Within PBEsol, the hcp Ru(0001)/12.3 F atoms per nm²/hcp Ru(0001) junction (bottom-to-top order, close-packed directions parallel) (remark: the same calculation in r2SCAN missed its lab check; an idealized interface) is found to have a work of separation (at the weakest cut) of 1.32 J/m². the (22-1)/(001)[1-10] Σ3 asymmetric tilt GB in CsCl-structured IrAl was studied in r2SCAN (remark: not checked against measurements), where its work of separation equals 3.90 J/m². the Ir/Ir via interface, fcc (111) on both sides, with 15.6 O atoms/nm² at the interface (listed from the bottom up, close-packed rows parallel, the two leads twinned) was studied in PBEsol (remark: the same calculation in r2SCAN missed its lab check; an idealized interface; the parted faces rebuild; a lower structure may exist), where its work of separation (at the weakest cut) equals 2.05 J/m². the bcc W(001) / 14.9 O atoms per nm² / bcc W(001) junction (listed from the bottom up, close-packed rows parallel) was studied in r2SCAN (remark: this method missed its lab check; an idealized interface; it has moments that may be an artifact), where its work of separation (at the weakest cut) equals 2.79 J/m². the Sigma 17 (334)[1-10] symmetric tilt CSL boundary in molybdenum (BCC) was studied in RPBE (remark: not checked against measurements), where its work of separation equals 3.90 J/m². Within r2SCAN, the Σ31 (7-32)[11-2] symmetric tilt grain boundary in fcc Cu (remark: not checked against measurements; a lower structure may exist; may depend on the cell's size) is found to have a work of separation of 2.98 J/m². the Σ41 (910)[001] symmetric tilt grain boundary in fcc Rh was studied in r2SCAN (remark: not checked against measurements), where its work of separation equals 4.00 J/m². Within PBEsol, the Σ21 (111) twist grain boundary in rock-salt MgO (remark: not checked against measurements) is found to have a work of separation of 3.96 J/m². the Σ37 (750)[001] symmetric tilt grain boundary in fcc Al was studied in PBEsol (remark: not checked against measurements), where its work of separation equals 1.91 J/m². the Σ13 (510)[001] symmetric tilt grain boundary in rock-salt TiN was studied in PBEsol (remark: not checked against measurements), where its work of separation equals 1.43 J/m². Within r2SCAN, the L1_2 Al3Sc(111)/F/L1_2 Al3Sc(111) junction with 8.1 F atoms/nm² (listed from the bottom up, close-packed rows parallel, the two leads twinned) (remark: this method missed its lab check; an idealized interface; a lower structure may exist) is found to have a work of separation (at the weakest cut) of 1.33 J/m². Within PBEsol, the (113) twin boundary in C54 TiSi2 (with a the shortest axis and c the longest) (remark: not checked against measurements) is found to have a work of separation of 3.29 J/m². the Σ19 (116)[1-10] symmetric tilt grain boundary in CsCl-type RhAl was studied in PBEsol (remark: not checked against measurements), where its work of separation equals 4.14 J/m².